crystal & symmetry & method & result \\
\hline
Fe3TiO6 & Pna21 & r²SCAN+U & formation energy from the elements -2.09 eV atom⁻¹ \\
Zr2Te5 & C2/m & r²SCAN+rVV10 & cell volume per atom 28.3 Å^3/atom \\